First-principles data

AgFPbSe in P4/nmm (-1.5% biaxial strain in the (001) plane) was studied in PBEsol, where its min. optical phonon freq. at Γ (imag. as negative) equals 40.10 1/cm, its relative permittivity ε$_r$ (electronic contribution, averaged over directions) equals 10.45 and its isotropically averaged refractive index n(λ → ∞) equals 3.232.
Mo$_2$Si$_8$VW in P4/mmm was studied in PET-OMat-S (machine-learned potential), where its min. optical phonon freq. at Γ (imag. as negative) equals 103.7 1/cm.
Within LDA, Sc3CuO6 in P-1 (+3% biaxial strain in the (010) plane, other dimensions held) is found to have an elastic strain energy of 24.07 meV atom⁻¹ and an average in-plane normal stress (+ tensile, − compressive) of 11.55 GPa.
CsHg2 in Imma was studied in PBEsol (remark: without LO-TO splitting), where its highest-frequency Γ mode without LO–TO splitting equals 71 1/cm.
Within r2SCAN+rVV10, HfMn$_3$Ti$_2$V$_6$ in Immm is found to have a volume of 13.5 Å^3/atom.
Within r2SCAN, As$_2$Ga$_4$InP$_3$ in R3m (on the lattice of InAl4As2P3) is found to have a min. optical phonon freq. at Γ (imag. as negative) of 46.01 1/cm.
HgSe$_2$Te$_2$Zn$_3$ in P3m1 (+1.5% uniaxial strain along [11-20]) was studied in SevenNet-0+D3(BJ) (machine-learned potential), where its min. optical phonon freq. at Γ (imag. as negative) equals 21.91 1/cm.
KRbI2O6 in Pm was studied in MACE-MPA-0 (machine-learned potential), where its formation enthalpy equals -1.16 eV/atom.
Ge$_6$S$_2$SeTe$_3$ in C2/m was studied in PET-MAD-S 1.6 (machine-learned potential), where its formation enthalpy equals -0.05 eV/atom.
Within HSE06+D3(BJ), HfS$_5$SeSn$_2$ in P3m1 is found to have a volume of 22.1 Å^3/atom.
Ag$_3$AuCa$_4$Sb$_4$ in Imm2 was studied in mBEEF, where its volume equals 26.0 Å^3/atom.
Within r2SCAN+D3(BJ), Br in Fmmm (at 2 GPa) (remark: doubtful) is found to have a unit-cell parameter a of 3.849 Å.
Within r2SCAN, antiperovskite La3InO in Pm-3m (remark: without LO-TO splitting) is found to have a highest-frequency Γ mode without LO–TO splitting of 331 1/cm.
Hg$_2$Se$_3$TeZn$_2$ in C2 was studied in r2SCAN, where its compression modulus equals 53 GPa.
Within PET-MAD-S 1.6 (machine-learned potential), AgAl$_4$Ti$_5$ in P4/mmm (remark: without LO-TO splitting) is found to have a highest-frequency Γ mode without LO–TO splitting of 331 1/cm.
Within PBEsol, stannite copper cadmium tin selenide is found to have a min. optical phonon freq. at Γ (imag. as negative) of 45.44 1/cm.
O$_4$SiSn in P222$_1$ was studied in PBEsol, where its average electron effective mass equals 0.66 m_e.
CuGaRhTi in F$\bar{4}$3m was studied in PBEsol, where its volume equals 13.6 Å^3/atom.
Within optB88-vdW+SOC, Fe$_2$MgY$_3$ in P4/mmm (remark: doubtful) is found to have a total magnetic moment per atom of 0.00 μB/atom.
γ-TiAl in P4/mmm was studied in PBEsol+SOC, where its calculated VBM–CBM gap equals 0.00 eV. Measurements on TiAl (phase not stated) find a band gap of 0 eV (metallic, no gap).
Within SevenNet-l3i5+D3(BJ) (machine-learned potential), Cu$_2$GeS$_3$TeZn in Cm (+4.5% shear strain between [001] and [010]) is found to have an elastic strain energy of 2.821 meV atom⁻¹ and a σ$_{shear}$ of 1.007 GPa.
Within HSE06, CsSbSTe in R3m is found to have a calculated VBM–CBM gap of 1.41 eV.
GaAl4N5 in Imm2 (+0.5% uniaxial strain along [100]) was studied in HSE06, where its calculated VBM–CBM gap equals 4.43 eV.
Within PBEsol, Cd4MgZnSe5Te in Cm is found to have a volume of 27.8 Å^3/atom.
NbRuIrCo in Pmmm (at 6 GPa) was studied in PET-OMat-S (machine-learned potential) (remark: without LO-TO splitting), where its highest-frequency Γ mode without LO–TO splitting equals 218 1/cm.
Within PET-OMAD-S (machine-learned potential), In3AlN2Sb2 in Cm is found to have a formation enthalpy of 0.10 eV/atom.
Pb$_5$Pt$_6$Sn in R32 (-2.25% biaxial strain in the (0001) plane) was studied in r2SCAN, where its calculated VBM–CBM gap equals 0.00 eV.
M'-lutetium orthotantalate (-1.2% biaxial strain in the (100) plane) was studied in PET-OMat-S (machine-learned potential), where its elastic strain energy equals 1.810 meV atom⁻¹ and its average in-plane normal stress (+ tensile, − compressive) equals -1.920 GPa.
Within HSE06, InZnZr in P6$_3$/mmc is found to have a calculated VBM–CBM gap of 0.00 eV.
BiBr$_6$CsSr in P312 was studied in CAM-B3LYP, where its volume equals 46.8 Å^3/atom.
Within PBEsol, Cu$_3$S$_2$ in R32 (remark: without LO-TO splitting) is found to have a highest-frequency Γ mode without LO–TO splitting of 312 1/cm.
Within PET-MAD-S 1.6 (machine-learned potential), RbCdTlCl6 in P312 is found to have a formation enthalpy of -1.40 eV/atom.